[DFT-HSE06] luzonite Ga0.75Al0.25As [P-43m, #215], Ru_Ga defect, ordered alloy (remark: less sure for a partly filled d or f shell; a charge may not be stable): double acceptor level (-1/-2) above Ev = 1.59 eV, double acceptor level (-1/-2) below Ec = 0.08 eV
[DD-PBE0 on r²SCAN geometries] excess Au atom dissolved in fluorosilicate glass (SiOF) at 7% F, averaged over the lowest-energy site in each cell (remark: not checked against measurements; the glass is a bond-switching model; charge or spin leaves the guest in some cells; an electronic state is unsure; this method may prefer other sites; inside a band): triple donor level (+3/+2) above Ev = -0.12 eV